Simulation summary

CSi3 in R3m
functional: DFT (LDA)
mean atomic volume: 13.9 Å³ per atom